{"formula": "Ti12O23(O2)", "sg": "Cm", "case": "gap: HSE06, wavelength: 589, thickness: 500", "xc": "r²SCAN with independent particles and HSE06's gap", "polarization anisotropy of the absorption onset [eV]": 0.49, "α at λ = 589 nm [per μm]": 0.00, "photovoltaic efficiency limit for an absorber thickness of 500 nm [%]": 0.0, "electronic contribution to the relative permittivity at the independent-particle level": 4.94, "V_d": 21.9}
{"formula": "Ca7SnGe12O32", "sg": "Cm", "case": "gap: HSE06, wavelength: 589, thickness: 500", "xc": "r²SCAN with independent particles and HSE06's gap", "polarization anisotropy of the absorption onset [eV]": 0.07, "α at λ = 589 nm [per μm]": 0.00, "photovoltaic efficiency limit for an absorber thickness of 500 nm [%]": 1.3, "electronic contribution to the relative permittivity at the independent-particle level": 3.51, "V_d": 29.7}
{"formula": "pyrochlore scandium digermanate", "case": "gap: HSE06, wavelength: 589, thickness: 500", "xc": "r²SCAN with independent particles and HSE06's gap", "polarization anisotropy of the absorption onset [eV]": 0.00, "α at λ = 589 nm [per μm]": 0.00, "photovoltaic efficiency limit for an absorber thickness of 500 nm [%]": 0.0, "electronic contribution to the relative permittivity at the independent-particle level": 3.96, "V_d": 44.1}
{"formula": "WN₂ (tungsten dinitride)", "sg": "P6₄22", "case": "gap: own, wavelength: 1000, thickness: 500", "xc": "r²SCAN with independent particles and r²SCANh's gap", "polarization anisotropy of the absorption onset [eV]": 0.07, "α at λ = 1000 nm [per μm]": 0.00, "photovoltaic efficiency limit for an absorber thickness of 500 nm [%]": 20.9, "electronic contribution to the relative permittivity at the independent-particle level": 8.07}